Calculated properties

1. Ca2PtCuAl4 (Amm2): r2SCAN ΔH_f -0.6 eV atom⁻¹
2. Cs₂F₈PaTl (I-4m2): r2SCAN shifted to the HSE06 gap n(0) 1.59, high-frequency relative permittivity 2.54, index of refraction n for 589 nm light 1.61, birefringence Δn at long wavelengths 0.005, birefringence Δn at 589 nm 0.006, constringence 44
3. C₁₄H₁₃CuN₃OS (P-1): r2SCAN+rVV10 number of 2p electrons per carbon atom in filled states 2.7, occupied C 2p band center relative to the valence band maximum -5.40 eV, number of 2p electrons per oxygen atom in filled states 4.7, occupied O 2p band center relative to the valence band maximum -4.29 eV, number of 3p electrons per sulfur atom in filled states 4.3, occupied S 3p band center relative to the valence band maximum -2.45 eV
4. TbAl3(BO3)4 (R32): r2SCAN number of 2p electrons per oxygen atom in filled states 5.0, occupied O 2p band center relative to the valence band maximum -2.97 eV
5. U3Pt4Ga2 (C2/m): r2SCAN computed bandgap 0.0 eV
6. AlBaGeZn₂ (Imm2): r2SCAN ΔH_f -0.4 eV atom⁻¹
7. BiUS4 (P2/m): r2SCAN+rVV10 electron effective mass along [001] 3.1 mₑ, electron effective mass along the b axis 11 mₑ
8. AgCs₂MnSe₄ (Fddd): r2SCAN+rVV10 V_zz(Cs) 7.64 ×10²¹ V/m², EFG asymmetry (Cs) 0.73, Cs quadrupolar coupling magnitude 0.634 MHz, highest nuclear quadrupole resonance frequency of cesium 0.128 MHz, V_zz(Ag) -3.63 ×10²¹ V/m², EFG asymmetry (Ag) 0.22